Calculated properties

Formula  Symmetry  Case  Theory  Closest potassium–phosphorus distance, charge state 0 [Å]  K displacement from the ideal lattice site, charge state 0 [Å]  Closest potassium–phosphorus distance, charge state -1 [Å]  K displacement from the ideal lattice site, charge state -1 [Å]  Closest potassium–phosphorus distance, charge state -2 [Å]  K displacement from the ideal lattice site, charge state -2 [Å]
zinc-blende InP  F4̄3m  K on the In site  DD-RSH-CAM  2.93  1.29  2.79  1.06  2.83  1.05